Ga3N2As (P3m1), +1% (0001) biaxial strain, out-of-plane dimension fixed by DFT (PBEsol) → DOS near EF (about ±0.2 eV) 0.127 states/eV per atom, strain-induced change in total energy 1.862 meV atom⁻¹, average in-plane stress (tensile positive) 2.617 GPa
Hf3S3Te2Se (P31m), +2% strain applied along the [11-20] axis by PBE+D3(BJ) (remark: doubtful) → DOS near EF (about ±0.2 eV) 0.073 states/eV per atom